At the DFT (r2SCAN) level, Sc substituting for Mg in MgMo3S4 in P-1 (1 in 4) shows a lattice constant a of 6.571 Å, a lattice constant b of 6.615 Å, a lattice constant c of 6.710 Å, a mean distance from the doped site to its 5 nearest neighbours of 2.603 Å and a change in volume per atom of 0.072 %.

At the DFT (r2SCAN) level, a substitutional Sc impurity at the Sr site (ScSr) (6-fold site) in orthorhombic Sr2Ta2O7 in Cmcm, No. 63 (12.5% Sc-doped) shows a lattice constant a of 3.942 Å, a lattice constant b of 27.00 Å, a lattice constant c of 5.609 Å, a mean distance from the doped site to its 6 nearest neighbours of 2.177 Å and a change in volume per atom of -3.164 %.

At the DFT (r2SCAN) level, a substitutional Mg impurity at the Ti site (MgTi) (next to 12 Co, 2 Ta and 2 Ti) in orthorhombic Ti2TaMoCo8 in Pmm2, No. 25 (1/4 substitution) (remark: doubtful) shows a lattice constant a of 4.744 Å, a lattice constant b of 4.757 Å, a lattice constant c of 6.684 Å, a mean distance from the doped site to its 16 nearest neighbours of 2.820 Å and a change in volume per atom of 0.290 %.

According to DFT (r2SCAN), a substitutional Ti impurity at the Ca site (TiCa) in cotunnite-type CaF2 (1/8 substitution) has a lattice constant a of 5.910 Å, a lattice constant b of 3.551 Å, a lattice constant c of 6.980 Å, a mean distance from the doped site to its 7 nearest neighbours of 2.231 Å and a change in volume per atom of -1.083 %.

According to r2SCAN+D3(BJ), a substitutional I impurity at the Te site (ITe) in monoclinic TiSTe in P2/m, No. 10 (1/8 substitution) has a lattice constant a of 6.203 Å, a lattice constant b of 3.514 Å, a lattice constant c of 6.479 Å, a mean distance from the doped site to its 3 nearest neighbours of 2.856 Å and a change in volume per atom of 0.850 %.

At the DFT (r2SCAN) level, a Bi atom occupying an Ir lattice site (site 2 of 2) in IrTa in Pmma, orthorhombic (1 of 12 replaced) shows a lattice constant a of 13.88 Å, a lattice constant b of 2.866 Å, a lattice constant c of 4.888 Å, a mean distance from the doped site to its 12 nearest neighbours of 2.892 Å and a change in volume per atom of 2.164 %.

At the DFT (PBEsol) level, a substitutional Nb impurity at the Ti site (NbTi) in cubic TiIrCo4 in F-43m, No. 216 (25% Nb-doped) shows a lattice constant a of 6.567 Å, a mean distance from the doped site to its 16 nearest neighbours of 2.761 Å and a change in volume per atom of 0.423 %.

According to DFT (PBEsol), Se substituting for S in CsCeS2 in R-3m (1 in 14) has a lattice constant a of 4.191 Å, a lattice constant c of 23.88 Å, a mean distance from the doped site to its 3 nearest neighbours of 2.942 Å and a change in volume per atom of 0.828 %.

At the DFT (r2SCAN) level, a substitutional Sn impurity at the Al site (SnAl) (next to 3 Ag and 9 Al) in rhombohedral AgAl in R-3m, No. 166 (1/16 substitution) shows a lattice constant a of 2.955 Å, a lattice constant c of 53.38 Å, a mean distance from the doped site to its 12 nearest neighbours of 2.915 Å and a change in volume per atom of 1.911 %.

According to DFT (r2SCAN), Ta2Co3Au2 in R-3m has a lattice constant a of 4.225 Å and a lattice constant c of 20.07 Å.

According to DFT (r2SCAN), La4Zn3Ga in R-3m has a lattice constant a of 5.312 Å, a lattice constant c of 26.06 Å, a density of 6.426 g/cm³, a mean distance to the nearest neighbour of 3.235 Å and a mean distance from La to its 8 nearest neighbours of 3.255 Å.

At the DFT (r2SCAN) level, Co3Ga2Al2 in R-3m shows a lattice constant a of 3.997 Å, a lattice constant c of 19.25 Å, a density of 6.923 g/cm³, a mean distance to the nearest neighbour of 2.415 Å and a shortest distance between two atoms of 2.400 Å.

According to DFT (r2SCAN), Hf3NbCN2 in Imm2 has a lattice constant a of 4.445 Å, a lattice constant b of 4.558 Å, a lattice constant c of 9.121 Å, a density of 12.01 g/cm³, a mean distance to the nearest neighbour of 2.205 Å and a shortest distance between two atoms of 2.147 Å.

According to DFT (PBEsol), orthorhombic Cs3VO2S2 in Imm2, No. 44 has a lattice constant a of 6.520 Å, a lattice constant b of 10.49 Å, a lattice constant c of 7.454 Å, a density of 3.557 g/cm³, a mean distance to the nearest neighbour of 2.334 Å and a shortest distance between two atoms of 1.672 Å.

According to r2SCAN+D3(BJ), trigonal Ti2Sn3S10 in P-3m1, No. 164 has a lattice constant a of 3.568 Å and a lattice constant c of 29.29 Å.

At the DFT (r2SCAN) level, a substitutional Pb impurity at the Au site (PbAu) in NiAs-type AuSn (1/16 substitution) shows a lattice constant a of 4.399 Å, a lattice constant c of 5.635 Å, a mean distance from the doped site to its 8 nearest neighbours of 3.032 Å and a change in volume per atom of 2.545 %.